An interstitial Ar atom in α-NbO2 (I41/a, no. 88) was studied in HSE06 (remark: this charge state isn't settled), where its d_min(Ar–O), q = +2 equals 2.34 Å and its d_min(Ar–O), q = -2 equals 2.36 Å.